DFT results

PBEsol gives cubic Sr2NiWO6 (space group Fm-3m) a net magnetic moment μ of 0.20 μ_B/atom. rev-vdW-DF2 gives H2Mn2O3 (space group P-3m1) (using the H2Zn2O3 cell parameters) a net magnetic moment μ of 1.38 μ_B/atom. r2SCAN+rVV10 predicts that CuGa4MnSe8 (space group R3m) has a net magnetic moment μ of 0.28 μ_B/atom. r²SCAN predicts that FeBiO4 (space group I41/a) has a net magnetic moment μ of 0.50 μ_B/atom. PBEsol predicts that TaCoNi2Al4 (space group P4/mmm) has a net magnetic moment μ of 0.11 μ_B/atom. TM predicts that Cr2OSBr2 (space group Pmmn) (at 0.5 GPa) has a net magnetic moment μ of 1.00 μ_B/atom. vdW-DF2 gives Cu4Co8Sn3Si (space group R-3m) (at a pressure of 2 GPa) a net magnetic moment μ of 0.02 μ_B/atom. PBEsol gives FeAu7 (space group Fm-3m) a net magnetic moment μ of 0.40 μ_B/atom.